Computed values

amorphous ternary oxide containing indium and gallium in a mole ratio of 1 to 5, Ga atom (bonded to 5 O; 2.65 Å from the defect) at interstitial H (charge -1; as a hydroxyl; nearest metals Ga at 2.2 Å, Ga at 2.3 Å, Ga at 2.3 Å, Ga at 2.6 Å and Ga at 2.7 Å); DFT (r2SCAN) (remark: such values missed their lab check; a learned potential made the glass; metals trap two of the electrons, and in HSE06 such forms are almost never as stable as charge +1; includes a lasting rearrangement of the glass); quadrupole coupling C_Q of ⁷¹Ga: -14.4 MHz; field-gradient asymmetry η: 0.82
amorphous ternary oxide containing gallium and zinc in a mole ratio of 5 to 1, Ga atom (neighbours O at 1.83, 1.88, 1.89 and 1.91 Å; nearest metal Ga at 3.00 Å; 2.52 Å from the defect) at an O vacancy (charge +2; the missing O was bonded to 3 Ga; nearest metals Ga at 2.2 Å, Ga at 2.5 Å, Ga at 2.6 Å, Ga at 3.1 Å and Zn at 3.1 Å); DFT (r2SCAN) (remark: such values missed their lab check; a learned potential made the glass); quadrupole coupling C_Q of ⁷¹Ga: 58.9 MHz; field-gradient asymmetry η: 0.13